La2HfZrO7 [Cm], at 10 GPa
functional: DFT (r2SCAN)
static dielectric constant: 24

Zn6SeTe5 [P3m1]
functional: DFT-PBEsol
remark: doubtful
static dielectric constant: 11